Computed values

According to hybrid DFT (HSE06), Hf_Zn with added H near the a-Al2O3/a-InGaZn4O7 interface (2.3 Å into the amorphous InGaZn4O7 from interface 1) (remark: one site in one model; not checked against measurements) has a H binding energy relative to interstitial H 6.9 Å into a-InGaZn4O7, positive if bound, EF at the VBM of a-InGaZn4O7 of -0.72 eV, a binding energy (positive if bound) relative to interstitial H 6.9 Å into the amorphous InGaZn4O7, Fermi level at mid-gap of amorphous InGaZn4O7 of -0.72 eV and a binding energy relative to interstitial H 6.9 Å into amorphous InGaZn4O7, bound positive, Fermi level at the amorphous InGaZn4O7 conduction band edge of -0.29 eV.